Simulation summary

According to r²SCAN with a full core hole, an O atom (neighbours Ga at 1.83 Å (which has 4 O), Ga at 1.95 Å (5 O), Zn at 2.14 Å (4 O), Zn at 2.37 Å (5 O); 2.97 Å from the defect) at an O vacancy (charge +2; the missing O was bonded to 2 Ga and 1 Zn; nearest metals Zn at 2.8 Å, Ga at 2.9 Å, Ga at 3.0 Å, Zn at 3.0 Å and Ga at 3.3 Å) in amorphous Ga-Zn oxide (Ga:Zn = 1:2) (remark: such values missed their lab check; a learned potential made the glass; includes a lasting rearrangement of the glass) has an O K-edge XANES onset shift (same atom, with defect minus without) of 0.28 eV and a defect-induced shift of the same atom's O K-edge absorption centroid of -0.16 eV.
At the rev-vdW-DF2 level, the band of the Si-O stretch of OH bonded to Si (mixed with the motion of the slab's own bonds; the higher in wavenumber of 2 such; 3 modes per cell) at the reacting site after the step O-MoCl4* + BEt3 → O-MoEtCl3* + BEt2Cl (earlier: MoCl5 binds at O-H and loses Cl as HCl) on SiO<sub>2</sub>(101) (α-cristobalite, 4.9 single silanols/nm²) (1.6 nm² cell) (remark: such values missed their lab check in r2SCAN+rVV10; the product may have lower forms) shows an ω<sub>harm</sub> (intensity-weighted mean) of 938 cm^-1.
According to PBEsol on HSE06 geometries, Cu on Ge's site in diamond-cubic Ge (space group Fd-3m) (at the measured lattice, charge 0, spin 1/2, about Cs symmetry, nucleus: Ge with 4 Ge at 2.44 to 2.45 Å, 3.96 Å from the atom with the most spin, mean of 2 alike) (remark: probably depends on the cell's size; sensitive to the k-mesh) has a Voronoi spin population of the atom of 0.013 electrons.
According to rev-vdW-DF2, Si<sub>2</sub>H<sub>6</sub>* → 2 SiH<sub>3</sub>* on Si-terminated tetragonal MoSi<sub>2</sub>(112) with 16.9 F/nm² preadsorbed (1.24 nm² cell) (remark: this method missed its lab check on clean surfaces' barriers; the surface itself rearranges; the layer has a lower arrangement that the search missed; the layer rearranges into a higher form than its reference, and a lower one may exist; may include a further rebuilding of the surface; only an estimate, as no saddle converged) has an E<sub>TS</sub> − E<sub>IS</sub>, with the adsorbed reactant as initial state of 3.93 eV.
At the HSE06-D3//r²SCAN+rVV10 level, HNMe2 adsorbed on AlN(10-10), with one F on each top Al and one H on each top N (coverage 1.08 per nm², intact) (remark: not checked against measurements) shows an energy of adsorption, negative when adsorption is favorable of -0.87 eV.
According to HSE06, a complex of an interstitial F atom and substitutional Mn on the Ga site in GaN (charge 0, spin 3/2, about Cs symmetry, nucleus: Ga with 4 N at 1.95 to 2.05 Å and 1 F at 2.04 Å, 3.15 Å from the atom with the most spin, mean of 2 alike) (remark: the isotropic part lacks core polarization) has a ⁶⁹Ga isotropic hyperfine coupling of 14.6 MHz and a Ga-69 dipolar hyperfine constant A<sub>dip</sub> (A∥ = A<sub>iso</sub> + 2A_dip) of 1.44 MHz.
According to HSE06, Hf on Zr's site next to Nb on Zr's site in monoclinic ZrO2 (space group P21/c) (charge -1, spin 1, about C1 symmetry, nucleus: Nb with 7 O at 2.11 to 2.28 Å, part of the defect and with the most spin) has a Voronoi spin population of the atom of 1.470 electrons, a s contribution to the site's PAW-sphere spin magnetisation of 0.009 electrons, a net p-electron spin within the atom's projector augmented-wave sphere of 0.013 electrons and an integrated d spin density inside the atomic PAW sphere of 1.402 electrons.
At the rev-vdW-DF2 level, the reaction Si2H6* → 2 SiH3* on Co/Si-terminated CoSi(100) precovered with 4.3 PF3 per nm² (1.17 nm² cell) (remark: not checked against measurements) shows a reaction energy at infinite separation of the adsorbed species of -0.82 eV.
According to B3LYP-D4/C-PCM, the first transition state in the aqueous oxidation of the Si-Ge bond of Si(GeH<sub>3</sub>)(OH)<sub>2</sub>-GeH<sub>3</sub> (a cluster model of SiGe) by HO<sub>2</sub>⁻ (1 further explicit water, etchant at 1 mol/L, multistep oxidation; at this point: Si-O forms) has a Si–Ge distance to the leaving group of 2.398 Å, a magnitude of the imaginary frequency ν‡ of 133 cm^-1, an internuclear distance of the nascent Si–O bond of 2.360 Å and an attack angle relative to the bond to the leaving group of 75 °.
At the HSE06 level, a Ge dangling bond with O_3 back-bonding and an added H, near the GeO<sub>2</sub>-on-Ge(111) interface (5.9 Å into the amorphous GeO2 from interface 2) (remark: one site in one model; shallow levels aren't counted; a lower structure may be missing) shows a stable defect charge state q from VBM to CBM of Ge of 0.00 e.
At the HSE06+D3(BJ) level, a Se vacancy with added F near the interface of h-BN on monolayer WSe2 (1.6 Å into the monolayer WSe2 from interface 1) (remark: one site in one model; this method missed its lab check) shows an isotropic HFCC (183W) of the atom with the largest spin population, charge state 0 of 12.4 MHz.
According to r²SCAN+rVV10, Rh(111)-supported Sn5 cluster (unreacted with the surface) (remark: this method missed its lab check; the program warned about an electronic state; the slab's magnetism may be an artefact) has a flat-lying to heaped or upright conversion energy of 1.91 eV.
According to BEEF-vdW on rev-vdW-DF2 geometries, an ordered monolayer of the amine C10H6F17N (R-NH2 → RNH2*, R = 1H,1H,2H,2H-perfluorodecyl) on bare rutile GeO2(110) (remark: this kind of calculation missed its lab check; sensitive to the slab's thickness) has a SAM packing density with the lowest energy per adsorbate (2.24 vs 2.8 vs 3.74) of 2.24 molecules/nm².
At the r²SCAN ΔSCF on r²SCAN+rVV10 geometries level, a Cl atom (bonded to Ta of the surface) of reacted SiH3Cl (split into SiH2 (on N and Ta), H (on Ta) and Cl (on Ta)) on bare, distorted (100) surface of cubic TaN (coverage 0.65 per nm²) (remark: its lab check passed, but had no case like this; the thin slab distorts; the surface is metastable, as it has a lower form; the slab is probably too thin, so it may be 0.4 eV off; other products may be lower) shows a BE(Cl 2p3/2) relative to the Fermi edge with single-line experimental calibration of 198.41 eV.
At the r²SCAN level, an interstitial C atom close to the interface between Al<sub>2</sub>O<sub>3</sub> and 4H-SiC(0001) (1.7 Å into the 4H-SiC from interface 2, the C face, (000-1), of 4H-SiC against Al2O3, bonded to 2 C at charge +2, bonded to 2 C + 1 Si at charge -2, Fermi level at the VBM of 4H-SiC, against graphite) (remark: one site in one model; includes a wider rearrangement of the stack; the defect moves or rebonds away from this site; not converged with the cell's size; not checked against measurements) shows a ΔH<sub>f</sub> (q = +2) of 1.08 eV, a ΔH<sub>f</sub> (q = +1) of 2.31 eV, a ΔH<sub>f</sub> (q = 0) of 2.59 eV, a ΔH<sub>f</sub> (q = -1) of 3.87 eV and a ΔH<sub>f</sub> (q = -2) of 6.19 eV.
At the RPBE//rev-vdW-DF2 level, the reaction 3 Al(C2H5)3(g) + 1/2 [NiCl2]2(g) → NiAl(s) + 2 Al(C2H5)2Cl(g) + 5/2 C2H4(g) + 5/2 C2H6(g) (remark: this method missed its lab check, putting depositions too far uphill) shows a ZPE-uncorrected reaction energy (electronic energies only) of -4.38 eV, a Gibbs free energy of reaction at 200 °C and 1 bar partial pressure of each gas of -6.37 eV, a Gibbs free energy of reaction at 300 °C and 1 bar partial pressure of each gas of -6.76 eV and a Gibbs free energy of reaction at 400 °C and 1 bar partial pressure of each gas of -7.14 eV.